When the second saddle point on the path by which water, aided by NH3, cleaves the Si–N bond of the silicon nitride model compound Si(OH)3-NHSiH3 in aqueous solution (3 further explicit waters, etchant at 1 mol/L, associative path; at this point: H transfer) is calculated with ωB97M-V/SMD//B3LYP-D4, the bond order (Wiberg) of the Si–N linkage to the departing fragment is 0.74, the IAO charge on the central Si atom is 1.83 e and the IAO charge q(N) of the leaving atom is -1.19 e.

We ran DD-RSH-CAM on N on F's site in α-AlF3 (space group R-3c) (remark: this charge state isn't settled) and found that its shortest N–F separation, defect charge +4 is 1.20 angstrom, its magnitude of the N displacement from its lattice site for defect charge +4 is 1.35 angstrom, its shortest N–F separation, defect charge +3 is 1.30 angstrom, its magnitude of the N displacement from its lattice site for defect charge +3 is 1.27 angstrom, its shortest N–Al separation, defect charge +1 is 2.26 angstrom and its magnitude of the N displacement from its lattice site for defect charge +1 is 0.63 angstrom.